{"formula": "ferroelectric orthorhombic HfO2", "case": "C-on-O substitution next to a C-on-O substitution (C_O–C_O), charge -1, at a 4-fold site of O, C1 symmetry, local vibrational mode: the highest of 2, mainly a stretch of C-C", "xc": "RPBE at r2SCAN's lattice", "remark": "its lab check passed, but had no case like this", "ν_harm [cm⁻¹]": 1064}